Q: What does PET-OMat-S (machine-learned potential) give for a neutral missing Rh atom (v_Rh) in hexagonal BRh [P6_3/mmc, hexagonal] (32-atom cell, B-rich)?
A: The formation energy E_f is 1.87 eV.

Task: estimate the rev-vdW-DF2 result for a sheet of gray As [R-3m] (4 layers) (remark: doubtful).
Answer: cleavage energy E_cl 0.65 J m-2

Task: estimate the PBE result for a neutral Co-on-Pd antisite defect (Co_Pd) in cubic Co3Fe4Pd [Im-3m, cubic] (32-atom cell).
Answer: electronic density of states near the Fermi level (within about 0.4 eV) 0.886 states/eV per atom, near-E_F spin polarization -65.01 %, net spin magnetization integrated over the cell 66.62 μB and maximum local spin moment 2.680 μB

Q: What does PBE give for a neutral missing P atom (v_P) (site 1 of 3) in orthorhombic AsGa6P5 [Pmm2, orthorhombic] (24-atom cell, from the pure elements)?
A: The formation energy E_f is 3.12 eV.